a-SiO2 (4.1 OH/nm²), band of the rock of CH2 bonded to C and N (mixed with the rock of CH3 bonded to C; rock of CH3 bonded to N; the higher in wavenumber of 2 such; one mode per cell) at the reacting site before the step O-H* + (O)2Hf(NEtMe)2* → (O)3Hf(NEtMe)* + HNEtMe (earlier: Hf(NEtMe)4 binds at O-H and loses NEtMe as HNEtMe, then the grafted group loses NEtMe as HNEtMe to another O-H), slab model with a cell area of 1.5 nm² by PBEsol (remark: not checked against measurements; one small patch, and a learned potential made the glass; rough, from few k-points) → infrared intensity (per cell, summed over both in-plane directions) 2.1 km/mol